Calculated properties

| Compound | Functional | Remark | F_i migration barrier, [1-12] direction [eV] | F_i migration barrier, [1-1-1] direction [eV] |
|---|---|---|---|---|
| F diffusion along the Σ3 (110) twist grain boundary in bcc W | RPBE | the same calculation in r2SCAN missed its lab check | 0.65 | 0.70 |
| F diffusion along the Σ3 (110) twist grain boundary in bcc Mo | PBEsol | the same calculation in r2SCAN missed its lab check | 0.62 | 0.69 |